DFT results

RPBE//rev-vdW-DF2 predicts that SiOH(a) → OH(a) + Si(a) on the Ru(0001) facet has an activation barrier from the adsorbed reactant of 1.65 eV.